Calculated properties

hybrid DFT (HSE06) predicts that ordered Cd0.375Hg0.125Zn0.5Se in R3m (remark: doubtful: it includes the strain energy of another functional's geometry) has a CdZnSe2–HgZnSe2 mixing energy (R3m endmembers as reference) of 0.033 meV atom⁻¹.